Simulation summary

crystal	method	remark	result
Fm-3m TiC(100) on Fm-3m LaP(100)	r²SCAN+rVV10 with HSE06 band edges	this method failed a lab check: a barrier's change between two metals on one substrate	n-type SBH -0.532 eV; p-type SBH 0.606 eV
Rh(111) in contact with La<sub>2</sub>O<sub>3</sub>(0001) (A-type sesquioxide type)	r²SCAN+rVV10	-	interfacial spacing d 2.19 Å
SrTa<sub>2</sub>O<sub>6</sub>(100)/CaF<sub>2</sub>(110) interface	r²SCAN+rVV10	-	work of separation per unit area 1.13 J m⁻²; shortest interfacial contact distance 2.30 Å; interface dipole potential 0.262 eV
AgBr(110)/ilmenite-type CaSnO<sub>3</sub>(10-14) interface, fit 3	r²SCAN+rVV10 with HSE06 band edges	-	valence band offset of AgBr with respect to CaSnO<sub>3</sub> 1.77 eV; conduction band offset of AgBr with respect to CaSnO<sub>3</sub> -1.08 eV
orthorhombic Ca<sub>3</sub>AsN	r2SCAN meta-GGA	-	formation enthalpy -1.3 eV/atom
Re(0001) on LaAlO3(10−10) (rhombohedral perovskite structure)	r²SCAN+rVV10	this method failed a lab check: a work of adhesion's change between two substrates	interface separation energy 1.18 J m⁻²; adhesion work (no more than twice the surface energy of the metal) 1.18 J m⁻²; contact angle 129 °
BaZrO<sub>3</sub>(110)/Cu<sub>2</sub>CdSiTe<sub>4</sub>(001) interface, fit 2	r²SCAN+rVV10 with HSE06 band edges	-	valence band offset of BaZrO<sub>3</sub> with respect to Cu<sub>2</sub>CdSiTe<sub>4</sub> -2.91 eV; conduction band offset of BaZrO<sub>3</sub> with respect to Cu<sub>2</sub>CdSiTe<sub>4</sub> 0.634 eV
SnSe<sub>2</sub>(0001)/BaAgP(0001) interface	r²SCAN+rVV10	-	work of separation per unit area 0.832 J m⁻²; shortest interfacial contact distance 3.12 Å; interface dipole potential 3.68 eV
LaSeF(0001)/WSe<sub>2</sub>(0001) interface	r²SCAN+rVV10 with HSE06 band edges	-	valence band offset of LaSeF with respect to WSe<sub>2</sub> 0.753 eV; conduction band offset of LaSeF with respect to WSe<sub>2</sub> 1.79 eV
HfB<sub>2</sub> contact to CdTe(110)	r²SCAN with HSE06 band edges	this method failed a lab check: a barrier's change between two contacts on one III–V crystal; this method failed a lab check: a barrier's change between two nitrides or other such compounds on Si or Ge	n-type SBH -0.156 eV; p-type SBH 1.40 eV
MgO(100)/PbZrO<sub>3</sub>(001) interface	r²SCAN+rVV10 with HSE06 band edges	-	valence band offset of MgO with respect to PbZrO<sub>3</sub> -0.520 eV; conduction band offset of MgO with respect to PbZrO<sub>3</sub> 2.64 eV
Fm-3m Pd(111) on R-3m AgInO2(01-12)	r²SCAN+rVV10 with HSE06 band edges	this method failed a lab check: a barrier's change between two metals on one substrate	n-type SBH 0.245 eV; p-type SBH 1.37 eV